- MoW3Se4Te4 (space group P3m1), Br replacing Se (BrSe) (site 3 of 4), substitution level 1/12: PBE+D3(BJ) substitution energy 1.4 eV
- germanium (Ge) (space group P-3m1), substitutional Sn dopant (SnGe), substitution level 1/36: DFT-PBEsol substitution energy 0.2 eV